Task: estimate the TASK result for near-interface Zn_Si in an a-SiO2/a-InGaZnO4 stack (5.3 Å from interface 1 in a-SiO2, coordinated by 4 O) (remark: one site in one model; involves a charge at which the stack's own anions bond to each other; the same calculation in HSE06 missed its lab check).
Answer: E_t − E_v (0/-2), a-InGaZnO4 1.34 eV

Task: estimate the r2SCAN ΔSCF on HSE06 geometries result for an added Cl atom (bonded to 1 Ga at 2.22 Å; 0.5 Å into the amorphous Al2O3 from the interface) at a Ga dangling bond (backed by two As and one O) with added Cl (charge 0; 0.2 Å into the GaAs from the interface) in a stack of Al2O3 on GaAs(001) (Ga-term.) (remark: atoms' shifts narrowly missed their lab check; one small model of the interface).
Answer: Cl 2p3/2 BE referenced to the GaAs VBM (calibrated to a single experimental peak) 198.32 eV

Q: What does rev-vdW-DF2 give for the band of the rock of CH3 bonded to Al and Ru (the lower in wavenumber of 2 such; one mode per cell) at the reacting site after the step AlMe3 → AlMe2* + Me* on p(2×2)-O on Ru(0001) at a quarter monolayer in hcp hollows (A_cell = 1.0 nm²) (remark: such values missed their lab check in r2SCAN+rVV10; the product may have lower forms)?
A: The harmonic vibrational frequency is 454 cm-1.

Task: estimate the ωB97M-V//r2SCAN+rVV10 result for the etch step *Hf + *OH + HCl(g) → *Hf-Cl + H2O(g) (HCl turning OH into H2O) on amorphous HfO2 with a surface OH concentration of 6.7 × 10¹⁴ cm⁻² (A = 1.19 nm² per surface cell) (remark: not checked against measurements; a barrierless path may exist; a higher saddle may lie on the way; a lower path may exist; one patch of a glass that a learned potential made; the saddle covers only a later part of the step).
Answer: transition-state energy relative to the initial state of the path 0.00 eV and E_TS relative to the separated reactants -0.40 eV